DFT results

## iodine-doped 2H-MoS2 (P63/mmc) at a doping level of 7.7×10²⁰ atoms/cm³ (2.08% S-site substitution), periodically doped bulk layered solid, neutral dopants, cell held at the pristine r2SCAN+rVV10 size and shape, no spin-orbit interaction
HSE06 on r²SCAN+rVV10 geometries results
remark: not checked against measurements; its carriers are neither clearly free nor bound
energy of the K conduction-band valley above the conduction-band minimum (undoped host): 0.001 eV
Δ(E_K − E_CBM) of the conduction valley at K on doping: 0.126 eV

## 2H-MoS2 (P63/mmc) with Sb on 6.25% of the S sites (2.3×10²¹ cm⁻³), bulk layered crystal, periodic array of neutral dopants, at the undoped r2SCAN+rVV10 lattice, no spin-orbit coupling
HSE06 on r²SCAN+rVV10 geometries results
remark: not checked against measurements; its carriers just fill a band of the ordered array, and might be free in a random alloy
energy of the K conduction-band valley above the conduction-band minimum (undoped host): 0.002 eV